Calculated properties

Q: What does HSE06 give for the point defect Au_Si in alpha-quartz silica in P3_221, trigonal (lowest formation energy configuration for each q) (remark: the supercell may bias an open shell's anisotropy; depends on the cell's size; not checked against measurements)?
A: The (+1/0) charge transition level above the VBM at -1.5% hydrostatic volume change is 0.779 eV, the (+1/0) charge transition level above the VBM at +1.5% hydrostatic volume change is 0.708 eV, the ε(+1/0) − E_VBM at -2% biaxial (001) strain is 0.829 eV, the ε(+1/0) − E_VBM at +2% biaxial (001) strain is 0.662 eV, the defect level E(+1/0) − E_v in the most stable orientation, uniaxially stressed along [100] to -1% strain is 0.750 eV and the defect level E(+1/0) − E_v in the most stable orientation, uniaxially stressed along [100] to +1% strain is 0.706 eV.

Q: What does HSE06 give for a nearest-neighbor F_O–Ta_Hf pair in ordered Hf0.5Zr0.5O2 in Pc, monoclinic (chemically ordered alloy, most stable configuration at every charge state) (remark: the pair may not be bound; the supercell may bias an open shell's anisotropy; its two charges lie on unlike sites or axes; not checked against measurements)?
A: The (+2/+1) charge transition level above the VBM at -1.5% hydrostatic volume change is 4.448 eV, the (+2/+1) charge transition level above the VBM at +1.5% hydrostatic volume change is 4.448 eV, the ε(+2/+1) − E_VBM at -2% biaxial (001) strain is 4.408 eV, the ε(+2/+1) − E_VBM at +2% biaxial (001) strain is 4.500 eV, the (+2/+1) charge transition level above the VBM at -1% strain under uniaxial stress along [100] is 4.390 eV and the (+2/+1) charge transition level above the VBM at +1% strain under uniaxial stress along [100] is 4.496 eV.

Q: What does HSE06 give for the point defect V_Zn in zinc selenide (ZnSe) (lowest formation energy configuration for each q) (remark: not checked against measurements)?
A: The (-1/-2) charge transition level above the VBM at -1.5% hydrostatic volume change is 0.671 eV.

Task: estimate the HSE06 result for a nearest-neighbor C_O–Zr_Al pair in sapphire (alumina) (lowest formation energy configuration for each q) (remark: the supercell may bias an open shell's anisotropy; not checked against measurements).
Answer: (+1/0) charge transition level above the VBM at -1.5% hydrostatic volume change 2.962 eV, (+1/0) charge transition level above the VBM at +1.5% hydrostatic volume change 2.940 eV, ε(+1/0) − E_VBM at -2% biaxial (001) strain 2.829 eV, ε(+1/0) − E_VBM at +2% biaxial (001) strain 2.869 eV, defect level E(+1/0) − E_v in the most stable orientation, uniaxially stressed along [100] to -1% strain 2.933 eV and defect level E(+1/0) − E_v in the most stable orientation, uniaxially stressed along [100] to +1% strain 2.948 eV

Task: estimate the HSE06 result for C on N's site next to S on N's site in wurtzite AlN in P63mc (in its lowest form at each charge) (remark: its two charges lie on unlike sites or axes; not checked against measurements).
Answer: (+1/0) charge transition level above the VBM at -1.5% hydrostatic volume change 1.353 eV, (+1/0) charge transition level above the VBM at +1.5% hydrostatic volume change 1.335 eV, ε(+1/0) − E_VBM at -2% biaxial (001) strain 1.469 eV, ε(+1/0) − E_VBM at +2% biaxial (001) strain 1.211 eV, defect level E(+1/0) − E_v in the most stable orientation, uniaxially stressed along [100] to -1% strain 1.376 eV and defect level E(+1/0) − E_v in the most stable orientation, uniaxially stressed along [100] to +1% strain 1.326 eV

Task: estimate the HSE06 result for a nearest-neighbor Ga_As–V_As pair in gallium arsenide (GaAs) (lowest formation energy configuration for each q).
Answer: (+1/0) charge transition level above the VBM at -1.5% hydrostatic volume change 0.315 eV, charge transition level ε(+1/0) relative to the VBM at -2% biaxial strain in the (001) plane, most favorable defect orientation 0.183 eV, defect level E(+1/0) − E_v in the most stable orientation, uniaxially stressed along [110] to -1% strain 0.355 eV and defect level E(+1/0) − E_v in the most stable orientation, uniaxially stressed along [110] to +1% strain 0.516 eV

Q: What does HSE06 give for a nearest-neighbor N_O–Ta_Hf pair in ferroelectric orthorhombic hafnium oxide (lowest formation energy configuration for each q) (remark: the supercell may bias an open shell's anisotropy; not checked against measurements)?
A: The (0/-1) charge transition level above the VBM at -1.5% hydrostatic volume change is 5.135 eV, the (0/-1) charge transition level above the VBM at +1.5% hydrostatic volume change is 5.003 eV, the ε(0/-1) − E_VBM at -2% biaxial (001) strain is 5.132 eV, the ε(0/-1) − E_VBM at +2% biaxial (001) strain is 4.957 eV, the (0/-1) charge transition level above the VBM at -1% strain under uniaxial stress along [100] is 5.045 eV and the (0/-1) charge transition level above the VBM at +1% strain under uniaxial stress along [100] is 5.086 eV.

Q: What does HSE06 give for a nearest-neighbor Se_P–H_i pair in indium phosphide (InP) (lowest formation energy configuration for each q) (remark: the pair may not be bound)?
A: The (+2/0) charge transition level above the VBM at -1.5% hydrostatic volume change is 0.774 eV, the (+2/0) charge transition level above the VBM at +1.5% hydrostatic volume change is 0.862 eV, the charge transition level ε(+2/0) relative to the VBM at -2% biaxial strain in the (001) plane, most favorable defect orientation is 0.709 eV, the charge transition level ε(+2/0) relative to the VBM at +2% biaxial strain in the (001) plane, most favorable defect orientation is 0.759 eV, the defect level E(+2/0) − E_v in the most stable orientation, uniaxially stressed along [110] to -1% strain is 0.759 eV and the defect level E(+2/0) − E_v in the most stable orientation, uniaxially stressed along [110] to +1% strain is 0.808 eV.

Q: What does HSE06 give for a nearest-neighbor Al_Sc–V_O pair in cubic scandium oxide (lowest formation energy configuration for each q) (remark: the supercell may bias an open shell's anisotropy; its two charges lie on unlike sites or axes; not checked against measurements)?
A: The (+2/+1) charge transition level above the VBM at -1.5% hydrostatic volume change is 3.769 eV, the (+2/+1) charge transition level above the VBM at +1.5% hydrostatic volume change is 3.839 eV, the charge transition level ε(+2/+1) relative to the VBM at -2% biaxial strain in the (001) plane, most favorable defect orientation is 3.670 eV, the charge transition level ε(+2/+1) relative to the VBM at +2% biaxial strain in the (001) plane, most favorable defect orientation is 3.746 eV, the defect level E(+2/+1) − E_v in the most stable orientation, uniaxially stressed along [110] to -1% strain is 3.804 eV and the defect level E(+2/+1) − E_v in the most stable orientation, uniaxially stressed along [110] to +1% strain is 3.830 eV.

Task: estimate the HSE06 result for Ag on Zn's site next to Na on Zn's site in wurtzite ZnO in P63mc (in its lowest form at each charge) (remark: not checked against measurements).
Answer: (0/-1) charge transition level above the VBM at -1.5% hydrostatic volume change 0.672 eV, (0/-1) charge transition level above the VBM at +1.5% hydrostatic volume change 0.697 eV, ε(0/-1) − E_VBM at -2% biaxial (001) strain 0.639 eV, defect level E(0/-1) − E_v in the most stable orientation, uniaxially stressed along [100] to -1% strain 0.675 eV and defect level E(0/-1) − E_v in the most stable orientation, uniaxially stressed along [100] to +1% strain 0.696 eV

Task: estimate the HSE06 result for the point defect Au_Ga in gallium phosphide (GaP) (lowest formation energy configuration for each q) (remark: not checked against measurements).
Answer: (-1/-2) charge transition level above the VBM at -1.5% hydrostatic volume change 1.014 eV, (-1/-2) charge transition level above the VBM at +1.5% hydrostatic volume change 0.995 eV, charge transition level ε(-1/-2) relative to the VBM at -2% biaxial strain in the (001) plane, most favorable defect orientation 1.015 eV, charge transition level ε(-1/-2) relative to the VBM at +2% biaxial strain in the (001) plane, most favorable defect orientation 0.991 eV, defect level E(-1/-2) − E_v in the most stable orientation, uniaxially stressed along [110] to -1% strain 0.993 eV and defect level E(-1/-2) − E_v in the most stable orientation, uniaxially stressed along [110] to +1% strain 1.003 eV

Task: estimate the HSE06 result for a nearest-neighbor Sc_Zr–V_O pair in monoclinic zirconia in P2_1/c, monoclinic (lowest formation energy configuration for each q) (remark: the supercell may bias an open shell's anisotropy; its two charges lie on unlike sites or axes; not checked against measurements).
Answer: (+1/0) charge transition level above the VBM at -1.5% hydrostatic volume change 4.021 eV, (+1/0) charge transition level above the VBM at +1.5% hydrostatic volume change 4.047 eV, ε(+1/0) − E_VBM at -2% biaxial (001) strain 4.107 eV, ε(+1/0) − E_VBM at +2% biaxial (001) strain 4.021 eV, (+1/0) charge transition level above the VBM at -1% strain under uniaxial stress along [100] 4.048 eV and (+1/0) charge transition level above the VBM at +1% strain under uniaxial stress along [100] 4.006 eV

Task: estimate the HSE06 result for a nearest-neighbor Mg_C–S_C pair in cubic diamond (carbon) (lowest formation energy configuration for each q).
Answer: (+1/0) charge transition level above the VBM at -1.5% hydrostatic volume change 1.078 eV, (+1/0) charge transition level above the VBM at +1.5% hydrostatic volume change 1.010 eV, charge transition level ε(+1/0) relative to the VBM at -2% biaxial strain in the (001) plane, most favorable defect orientation 0.995 eV, charge transition level ε(+1/0) relative to the VBM at +2% biaxial strain in the (001) plane, most favorable defect orientation 0.773 eV, defect level E(+1/0) − E_v in the most stable orientation, uniaxially stressed along [110] to -1% strain 1.041 eV and defect level E(+1/0) − E_v in the most stable orientation, uniaxially stressed along [110] to +1% strain 0.984 eV

Q: What does HSE06 give for a nearest-neighbor Al_Si–H_i pair in zircon (ZrSiO4) (lowest formation energy configuration for each q) (remark: the supercell may bias an open shell's anisotropy; not checked against measurements)?
A: The (+1/0) charge transition level above the VBM at -1.5% hydrostatic volume change is 0.258 eV, the (+1/0) charge transition level above the VBM at +1.5% hydrostatic volume change is 0.279 eV, the ε(+1/0) − E_VBM at -2% biaxial (001) strain is 0.248 eV, the ε(+1/0) − E_VBM at +2% biaxial (001) strain is 0.280 eV, the defect level E(+1/0) − E_v in the most stable orientation, uniaxially stressed along [100] to -1% strain is 0.234 eV and the defect level E(+1/0) − E_v in the most stable orientation, uniaxially stressed along [100] to +1% strain is 0.244 eV.

Task: estimate the HSE06 result for a nearest-neighbor Sc_Mg–Sc_Mg pair in magnesium oxide (MgO) (lowest formation energy configuration for each q) (remark: the pair may not be bound; the supercell may bias an open shell's anisotropy; not checked against measurements).
Answer: (+2/+1) charge transition level above the VBM at -1.5% hydrostatic volume change 5.110 eV, (+2/+1) charge transition level above the VBM at +1.5% hydrostatic volume change 5.139 eV, charge transition level ε(+2/+1) relative to the VBM at -2% biaxial strain in the (001) plane, most favorable defect orientation 5.054 eV, charge transition level ε(+2/+1) relative to the VBM at +2% biaxial strain in the (001) plane, most favorable defect orientation 5.115 eV, defect level E(+2/+1) − E_v in the most stable orientation, uniaxially stressed along [110] to -1% strain 5.069 eV and defect level E(+2/+1) − E_v in the most stable orientation, uniaxially stressed along [110] to +1% strain 5.059 eV

Q: What does HSE06 give for a nearest-neighbor Be_Ga–Hf_Ga pair in monoclinic gallium oxide (lowest formation energy configuration for each q) (remark: the supercell may bias an open shell's anisotropy; its two charges lie on unlike sites or axes; not checked against measurements)?
A: The (+1/0) charge transition level above the VBM at -1.5% hydrostatic volume change is 0.702 eV, the (+1/0) charge transition level above the VBM at +1.5% hydrostatic volume change is 0.785 eV, the ε(+1/0) − E_VBM at -2% biaxial (001) strain is 0.745 eV, the ε(+1/0) − E_VBM at +2% biaxial (001) strain is 0.655 eV, the (+1/0) charge transition level above the VBM at -1% strain under uniaxial stress along [100] is 0.753 eV and the (+1/0) charge transition level above the VBM at +1% strain under uniaxial stress along [100] is 0.733 eV.

Task: estimate the HSE06 result for P on Ge's site next to a vacancy of Ge in diamond-cubic Ge in Fd-3m (in its lowest form at each charge) (remark: the spin is unsure).
Answer: (0/-1) charge transition level above the VBM at -1.5% hydrostatic volume change 0.188 eV, (0/-1) charge transition level above the VBM at +1.5% hydrostatic volume change 0.184 eV, charge transition level ε(0/-1) relative to the VBM at -2% biaxial strain in the (001) plane, most favorable defect orientation 0.237 eV, charge transition level ε(0/-1) relative to the VBM at +2% biaxial strain in the (001) plane, most favorable defect orientation 0.066 eV, defect level E(0/-1) − E_v in the most stable orientation, uniaxially stressed along [110] to -1% strain 0.207 eV and defect level E(0/-1) − E_v in the most stable orientation, uniaxially stressed along [110] to +1% strain 0.160 eV

Q: What does HSE06 give for Pt on Si's site next to Te on Si's site in diamond cubic Si in Fd-3m (in its lowest form at each charge)?
A: The (+2/+1) charge transition level above the VBM at -1.5% hydrostatic volume change is 0.267 eV, the (+2/+1) charge transition level above the VBM at +1.5% hydrostatic volume change is 0.268 eV, the charge transition level ε(+2/+1) relative to the VBM at -2% biaxial strain in the (001) plane, most favorable defect orientation is 0.110 eV, the charge transition level ε(+2/+1) relative to the VBM at +2% biaxial strain in the (001) plane, most favorable defect orientation is 0.020 eV, the defect level E(+2/+1) − E_v in the most stable orientation, uniaxially stressed along [110] to -1% strain is 0.163 eV and the defect level E(+2/+1) − E_v in the most stable orientation, uniaxially stressed along [110] to +1% strain is 0.245 eV.

Q: What does HSE06 give for a nearest-neighbor Be_Si–F_i pair in 4H-silicon carbide (lowest formation energy configuration for each q) (remark: the pair may not be bound; its two charges lie on unlike sites or axes; not checked against measurements)?
A: The (-1/-3) charge transition level above the VBM at -1.5% hydrostatic volume change is 2.812 eV, the (-1/-3) charge transition level above the VBM at +1.5% hydrostatic volume change is 2.789 eV, the ε(-1/-3) − E_VBM at -2% biaxial (001) strain is 2.950 eV, the ε(-1/-3) − E_VBM at +2% biaxial (001) strain is 2.487 eV and the defect level E(-1/-3) − E_v in the most stable orientation, uniaxially stressed along [100] to -1% strain is 2.782 eV.

Q: What does HSE06 give for Mg on Al's site next to Si on Al's site in rhombohedral LaAlO3 in R-3c (in its lowest form at each charge) (remark: rough, as the host's stress is far from linear; the supercell may bias an open shell's anisotropy; not checked against measurements)?
A: The (+1/0) charge transition level above the VBM at -1.5% hydrostatic volume change is 0.193 eV, the (+1/0) charge transition level above the VBM at +1.5% hydrostatic volume change is 0.224 eV, the ε(+1/0) − E_VBM at +2% biaxial (001) strain is 0.238 eV, the defect level E(+1/0) − E_v in the most stable orientation, uniaxially stressed along [100] to -1% strain is 0.106 eV and the defect level E(+1/0) − E_v in the most stable orientation, uniaxially stressed along [100] to +1% strain is 0.178 eV.

Q: What does HSE06 give for a nearest-neighbor As_B–As_B pair in cubic boron arsenide (lowest formation energy configuration for each q) (remark: the spin is unsure; the pair may not be bound; not checked against measurements)?
A: The (+2/+1) charge transition level above the VBM at -1.5% hydrostatic volume change is 0.740 eV, the (+2/+1) charge transition level above the VBM at +1.5% hydrostatic volume change is 0.775 eV, the charge transition level ε(+2/+1) relative to the VBM at -2% biaxial strain in the (001) plane, most favorable defect orientation is 0.507 eV, the charge transition level ε(+2/+1) relative to the VBM at +2% biaxial strain in the (001) plane, most favorable defect orientation is 0.531 eV, the defect level E(+2/+1) − E_v in the most stable orientation, uniaxially stressed along [110] to -1% strain is 0.609 eV and the defect level E(+2/+1) − E_v in the most stable orientation, uniaxially stressed along [110] to +1% strain is 0.713 eV.